Computed values

According to hybrid DFT (HSE06), O_i in the interface region of Al2O3 on As-terminated In0.5Ga0.5As(001) (0.0 Å into the amorphous Al2O3 from interface 1, the upper As-terminated (001) face of In0.5Ga0.5As against Al2O3, bonded to 2 Al + 1 Ga at charge 0, bonded to 2 Al at charge -2, Fermi level at the VBM of In0.5Ga0.5As, against O2 molecules) (remark: one site in one model; the defect moves or rebonds away from this site; not checked against measurements) has a formation energy (charge 0) of -3.90 eV and a formation energy (charge -2) of -1.92 eV.

At the r2SCAN + Kubo-Greenwood on PBEsol geometries level, antisite disorder in Ni3Al in Pm-3m (long-range order parameter 0.49, where 1 is ordered and 0 random, begun with parallel moments, atoms at rest, averaged over directions, two spin channels in parallel) (remark: not checked against measurements; spin mixing could raise it; spin-orbit coupling, which is left out, would probably raise it; any ferromagnetism of this host is weak, and may not be real; this functional tends to overestimate metals' moments) shows a residual resistivity of 61.1 μΩ cm.

At the DFT (r2SCAN) level, a hydrogen interstitial in fluorite calcium difluoride (total spin moment of 0 μB in the +1 charge state and 1 μB in the 0 charge state) (remark: one charge is never the lowest (negative U); this method missed its lab check) shows a transition level above valence band (+1/0) of 5.04 eV and a transition level below conduction band (+1/0) of 2.99 eV.

At the HSE06 on r2SCAN geometries level, an O atom (bonded to 2 Ga and 1 Zn; 2.73 Å from the defect) at an O vacancy holding one H (charge +1; as H on metal; the missing O was bonded to 2 Ga and 1 Zn; nearest metals Ga at 1.8 Å, Zn at 2.1 Å, Ga at 2.7 Å, Ga at 3.6 Å and Ga at 3.6 Å) in non-crystalline Ga-Zn oxide of metal composition Ga:Zn = 2:1 (remark: such values missed their lab check; a learned potential made the glass) shows a quadrupole coupling C_Q of ¹⁷O of 5.63 MHz.

According to HSE06-D3(BJ)//r2SCAN+rVV10 with a CCSD(T) cluster correction, the reaction O-AlMe(OH)* + H2O → O-Al(OH)2* + CH4 (co-reactant's ligand exchange; following O-H* + AlMe3 → O-AlMe2* + CH4 and then O-AlMe2* + H2O → O-AlMe(OH)* + CH4; the grafted Al is bonded to one O and one OH of the surface) on α-cristobalite SiO2(101) with 4.9 single silanols per nm² (1.63 nm² cell) (remark: not checked against measurements; includes a rearrangement of the surface) has an adsorption energy before reaction (negative if bound) of -1.03 eV.

According to r2SCAN on r2SCAN+rVV10 geometries, a C atom (bonded to 2 H, C and Al, and to W of the surface; C-C 1.53 Å, C-Al 1.99 Å, C-surface W 2.77 Å; one of 2 alike) of intact adsorbed AlEt3 on bare W(110) (coverage 0.88 per nm²) (remark: at best metastable, as a reacted form is lower) has a Bader charge of C (ground state) of -0.68 e, a Bader charge of C (with the core hole, counting its charge) of -1.33 e, an adsorbate's gain of Bader electrons with the core hole (which overstates the charge transfer) of 0.59 and a range of the initial-state C 1s shifts over the like atoms (highest less lowest) of 0.12 eV.

According to DFT (PBEsol), F diffusion along the Σ3 (110) twist grain boundary in bcc Mo (remark: the same calculation in r2SCAN missed its lab check) has a migration barrier of the interstitial F (along [1-12]) of 0.62 eV and a migration barrier of the interstitial F (along [1-1-1]) of 0.69 eV.

According to TASK, interstitial O in the SiO2/Si(111) interface region (2.5 Å into the Si from interface 2, bonded to 2 Si at charge 0) (remark: one site in one model; shallow levels aren't counted) has a stable charge across the gap of Si of 0.00 e.